DFT results

| compound | space group | theory | result |
|---|---|---|---|
| Ca₂(BO₃)Cl | P2₁/c, #14 | DFT (r2SCAN) | energy above hull 0.0 meV/atom; cohesive energy 5.97 eV/atom; density 2.78 g/cm³ |
| Zr2Rh3Ir3 | Pmmm | DFT (r2SCAN) | nearest neighbours (Ir–Ir) 2.78 Å; nearest neighbours (Zr–Ir) 2.78 Å; nearest neighbours (Zr–Rh) 2.78 Å |
| Cs₂U(PO₄)₂ | P-3m1, #164 | r2SCAN+U | sizes of spin moments (with spin-orbit coupling, U) 1.59 μB; net spin moment (with spin-orbit coupling) 1.89 μB per formula unit |
| Mn₂Ti₂O₇ | C2/m, #12 | r2SCAN+U | hole mass (normal to the bc plane) 1.2 m_e; hole mass (along b) 1.9 m_e; hole mass (along c) 4.5 m_e |